With r2SCAN meta-GGA, we obtain for B substituting for Si at the coincidence interface of tetragonal WSi2(110) with Si-terminated 3C-SiC(111) (solute coverage 1 atom per 0.71 nm², 4:9 coincidence cell, 0.2° rotation, SiC strained -1.7% and -2.5%) (remark: this method missed its lab check; an idealized interface, with no sites tried inside the SiC) a change in ideal work of separation per segregant atom, Rice-Wang thermodynamic model, segregant on the WSi2 fracture surface (negative if embrittling) of -0.08 eV and an areal change in work of separation caused by the solute (negative if embrittling), solute on the WSi2 fracture surface of -0.02 J/m2.
Calculations on interstitial N at the coincidence interface of B20 CoSi(001) with bcc Ta(110) (one solute atom per 1.15 nm², with Ta strained 2.7% and -3.2% to fit a 6:15 surface-cell match at 1° rotation) with DFT (PBEsol) (remark: the same calculation in r2SCAN missed its lab check; an idealized interface, with no sites tried inside the Ta; the interface was relaxed in a higher electronic state; the conductor would break within itself first) yield a change in ideal work of separation per segregant atom, Rice-Wang thermodynamic model, segregant on the CoSi fracture surface (negative if embrittling) of 2.41 eV.